{"compound": "Rh2Te3", "space_group": "P6322", "method": "r²SCAN", "atomic volume [A^3/atom]": 23}